First-principles data

DFT-LDA gives a neutral Bi-on-V antisite in BiVP2Br2 (Pm) (24-atom cell, from the pure elements) (remark: doubtful: it includes the strain energy of another functional's geometry) a formation energy E_f of 0.9 eV.

DFT (PBEsol) predicts that a neutral vacancy on the Zn sublattice (V_Zn) (site 5 of 5) in MgZn5O6 (P3m1) (36-atom cell, from the pure elements) has a formation energy E_f of 5.6 eV.